Compound; Symmetry; Theory; Remark; E_mix (ref. Li2O and Li2S, both Fm-3m) [meV atom⁻¹]
cubic Li8 O1 S3; No. 221; LDA; doubtful: the cell and its end members may not have kept one structure; 87.08
Li4SO; P4/mmm; PET-MAD-S 1.6 (machine-learned potential); doubtful: the cell and its end members may not have kept one structure; 134.8